With r2SCAN+rVV10, we obtain for the reaction O-H* + MoOCl4 → O-MoOCl3* + HCl at a full inhibitor layer of bis(dimethylamino)dimethylsilane (bound by SiMe2(NMe2)2 + H* → SiC4H12N* + C2H7N; 1.8 per nm²), less one molecule per cell, on amorphous Al2O3 with 7.2 OH per nm² (1.11 nm² cell) (remark: not checked against measurements; one patch of a glass that a learned potential made; the slab has a lower form) a transition-state energy (relative to the separated reactants) of -0.95 eV, an activation barrier (from the adsorbed state) of 0.10 eV and a shift of the transition-state energy by the inhibitor (inhibited less uninhibited surface, each at its best site) of 0.32 eV. With optB88-vdW//r2SCAN+rVV10, we obtain for the reaction AlMe2(OiPr) → AlMe(OiPr)* + Me* (AlMe2(OiPr) = isopropoxodimethylaluminium) at a full inhibitor layer of acetylacetone (enol) (bound by Hacac → C5H7O2* + ½ H2; 2.7 per nm²) on clean Cu(111) surface (1.48 nm² cell) (remark: not checked against measurements; the inhibitors move aside, over an unknown barrier; the top may be a constrained point on the way into the layer) a transition-state energy (relative to the separated reactants) of -0.35 eV and a shift of the transition-state energy by the inhibitor (inhibited less uninhibited surface, each at its best site) of 0.44 eV. Calculations on the reaction O-H* + MoCl5 → O-MoCl4* + HCl at a full inhibitor layer of trimethoxy(propyl)silane (bound by Si(nPr)(OMe)3 + H* → SiC5H13O2* + CH4O; 2.3 per nm²) on hydroxylated monoclinic ZrO$_{2}$($\bar{1}$11) with 4.5 bridging OH nm⁻² (1.33 nm² cell) with rev-vdW-DF2//r2SCAN+rVV10 (remark: not checked against measurements; a higher saddle may lie on the way; from a constrained structure, not a true saddle) yield a transition-state energy (relative to the separated reactants) of 2.52 eV, an activation barrier (from the adsorbed state) of 2.91 eV and a shift of the transition-state energy by the inhibitor (inhibited less uninhibited surface, each at its best site) of 4.22 eV. Calculations on the reaction [CHO2]* + MoO2Cl2 → Cl* + [CHO2]MoO2Cl at a full inhibitor layer of HCOOH (bound by HCOOH + NH2* → CHO2* + NH3; 4.3 per nm²) on amorphous Si3N4 with 4.3 NH2 and 4.3 NH per nm² (1.16 nm² cell) with HSE06-D3(BJ)//r2SCAN+rVV10 (remark: not checked against measurements; from a constrained structure, not a true saddle; its edge-sharing tetrahedra may be unusually reactive; one patch of a glass that a learned potential made; the slab has a lower form) yield a transition-state energy (relative to the separated reactants) of -0.51 eV and an activation barrier (from the adsorbed state) of 0.58 eV. Calculations on the reaction HfCp(NMe2)3 → C11H22HfN3* + H* (by C-H scission; HfCp(NMe2)3 = (cyclopentadienyl)tris(dimethylamido)hafnium) at a full inhibitor layer of hexafluoroacetylacetone (enol) (bound by Hhfac → C5HO2F6* + ½ H2; 2.5 per nm²) on clean Ru(0001) surface (1.57 nm² cell) with optB88-vdW//r2SCAN+rVV10 (remark: not checked against measurements; an unconfirmed saddle; the inhibitors move aside, over an unknown barrier) yield a transition-state energy (relative to the separated reactants) of -0.34 eV, an activation barrier (from the adsorbed state) of 0.71 eV and a shift of the transition-state energy by the inhibitor (inhibited less uninhibited surface, each at its best site) of 1.84 eV. Calculations on the reaction [C2H3O2]* + Hf(NEtMe)4 → NEtMe* + [C2H3O2]Hf(NEtMe)3 (Hf(NEtMe)4 = tetrakis(ethylmethylamido)hafnium) at a full inhibitor layer of acetic acid (bound by AcOH + OH* → C2H3O2* + H2O; 3.4 per nm²) on a-SiO$_{2}$ with an OH site density of 4.1 sites/nm² (1.45 nm² cell) with optB88-vdW//r2SCAN+rVV10 (remark: not checked against measurements; an unconfirmed saddle; one patch of a glass that a learned potential made; the slab has a lower form) yield a transition-state energy (relative to the separated reactants) of -0.61 eV and an activation barrier (from the adsorbed state) of 0.69 eV. With r2SCAN on r2SCAN+rVV10 geometries, we obtain for the reaction Si-C + H2 → Si-H + H-C of one molecule with one Si-C bond in amorphous hydrogenated silicon carbonitride (a-SiCN:H) containing 39 at.% hydrogen (Si$_{36}$N$_{22}$C$_{28}$H$_{54}$ model) (at one 1.89 Å bond picked as typical, with the attacked Si bonded to 1 N and 3 C, and the leaving C to 4 Si at angles of 89°, 104° and 132° to the bond) (remark: barely checked against measurements; the glass is a bond-switching model; probably about 0.2 eV too low, to judge by coupled cluster on molecules) a transition-state energy (relative to the free gas and the empty glass) of 3.31 eV and an activation barrier (from the molecule's lowest state beside the bond) of 3.12 eV. Calculations on the reaction O-H* + HfCpCl3 → O-HfCl3* + CpH (HfCpCl3 = trichloro(cyclopentadienyl)hafnium) on a-Ta$_{2}$O$_{5}$ with an OH site density of 4.7 sites/nm² (1.27 nm² cell) with optB88-vdW//r2SCAN+rVV10 (remark: r2SCAN+rVV10 missed its lab check on barriers; one patch of a glass that a learned potential made; other bonds change too; the slab has a lower form) yield a transition-state energy (relative to the separated reactants) of -0.81 eV. With r2SCAN+rVV10, we obtain for the reaction [C5H14NSi]* + AlCl3 → Cl* + [C5H14NSi]AlCl2* at a full inhibitor layer of (dimethylamino)trimethylsilane (bound by SiMe3(NMe2) → SiC5H14N* + ½ H2; 2.0 per nm²) on bare W(110) (1.48 nm² cell) (remark: not checked against measurements; a higher saddle may lie on the way; from a constrained structure, not a true saddle) a transition-state energy (relative to the separated reactants) of 0.29 eV and an activation barrier (from the adsorbed state) of 1.69 eV. With r2SCAN+rVV10, we obtain for the reaction O-H* + Hf(NMe2)4 → O-Hf(NMe2)3* + HNMe2 (Hf(NMe2)4 = tetrakis(dimethylamido)hafnium) at a full inhibitor layer of pivalic acid (bound by tBuCOOH + OH* → C5H9O2* + H2O; 3.3 per nm²) on amorphous HfO2 with 6.7 OH per nm² (1.19 nm² cell) (remark: not checked against measurements; a surface atom is drawn up, over an unknown barrier; an unconfirmed saddle; one patch of a glass that a learned potential made) a transition-state energy (relative to the separated reactants) of 1.88 eV, an activation barrier (from the adsorbed state) of 2.52 eV and a shift of the transition-state energy by the inhibitor (inhibited less uninhibited surface, each at its best site) of 3.94 eV. Calculations on the reaction B-O + HCl → B-Cl + H-O of one molecule with one B-O bond in BPSG with an atomic ratio B:P:Si = 3:2:14 (modeled as Si$_{28}$B$_{6}$P$_{4}$O$_{75}$) (lowest found in a search over such bonds) with PBE0-D3(BJ) on r2SCAN+rVV10 geometries (remark: barely checked against measurements; the glass is a bond-switching model; probably about 0.2 eV too low, to judge by coupled cluster on molecules; the attacked bond doesn't fully break) yield a transition-state energy (relative to the free gas and the empty glass) of 0.78 eV. Calculations on the reaction Ru(tmm)(CO)3 → Ru(tmm)(CO)2* + CO* (Ru(tmm)(CO)3 = tricarbonyl(trimethylenemethane)ruthenium) at a full inhibitor layer of aniline (bound by aniline → C6H6N* + ½ H2; 4.5 per nm²), less one molecule per cell, on TiN (100), bare (1.78 nm² cell) with r2SCAN+rVV10 (remark: not checked against measurements; from a constrained structure, not a true saddle) yield a transition-state energy (relative to the separated reactants) of 0.20 eV, an activation barrier (from the adsorbed state) of 0.63 eV and a shift of the transition-state energy by the inhibitor (inhibited less uninhibited surface, each at its best site) of 0.97 eV. With r2SCAN on r2SCAN+rVV10 geometries, we obtain for the reaction Ca-O + H2O → Ca-OH + H-O of one molecule with one Ca-O bond in amorphous-phase CaMgSi$_{2}$O$_{6}$ (lowest found in a search over such bonds) (remark: barely checked against measurements; a learned potential made the glass; probably about 0.2 eV too low, to judge by coupled cluster on molecules; the search is unsure in glasses with a metal; the molecule may have easier ways to react) a transition-state energy (relative to the free gas and the empty glass) of -0.33 eV. With rev-vdW-DF2//r2SCAN+rVV10, we obtain for the reaction MoCl5 → MoCl4* + Cl* at a full inhibitor layer of ethanethiol (bound by EtSH → C2H5S* + ½ H2; 5.9 per nm²), less one molecule per cell, on clean Mo(110) surface (1.54 nm² cell) (remark: not checked against measurements; an unconfirmed saddle; the inhibitors move aside, over an unknown barrier) a transition-state energy (relative to the separated reactants) of -3.28 eV and an activation barrier (from the adsorbed state) of 0.10 eV. With PBE0-D3(BJ) on r2SCAN+rVV10 geometries, we obtain for the reaction Si-O + H2O → Si-OH + H-O of one molecule with one Si-O bond in a-SiO$_{2}$ (1 OH per 6 Si, Si$_{36}$O$_{75}$H$_{6}$ supercell) (at one 1.63 Å bond picked for a low transition state, with the attacked Si bonded to 4 O, and the leaving O to 2 Si at an angle of 138° to the bond) (remark: barely checked against measurements; the glass is a bond-switching model; probably about 0.2 eV too low, to judge by coupled cluster on molecules) a transition-state energy (relative to the free gas and the empty glass) of 0.38 eV and an activation barrier (from the molecule's lowest state beside the bond) of 0.71 eV. Calculations on the reaction MoCl5 → MoCl4* + Cl* at a full inhibitor layer of pyridine (bound by pyridine → C5H4N* + H*; 3.8 per nm²), less one molecule per cell, on bare TiSi$_{2}$ (C54) (001) (1.57 nm² cell) with r2SCAN+rVV10 (remark: not checked against measurements; the inhibitors move aside, over an unknown barrier; the slab has a lower form) yield a transition-state energy (relative to the separated reactants) of -3.98 eV, an activation barrier (from the adsorbed state) of 0.23 eV and a shift of the transition-state energy by the inhibitor (inhibited less uninhibited surface, each at its best site) of 3.27 eV. Calculations on the reaction Si-O + H2O → Si-OH + H-O of one molecule with one Si-O bond in amorphous Na2Si2O5 (at one 1.57 Å bond picked for a low transition state, with the attacked Si bonded to 4 O, and the leaving O to 1 Si and 3 Na at angles of 92°, 100° and 147° to the bond) with r2SCAN on r2SCAN+rVV10 geometries (remark: barely checked against measurements; a learned potential made the glass; other bonds change too; probably about 0.2 eV too low, to judge by coupled cluster on molecules; the search is unsure in glasses with a metal; the attacked bond doesn't fully break) yield a transition-state energy (relative to the free gas and the empty glass) of 0.16 eV.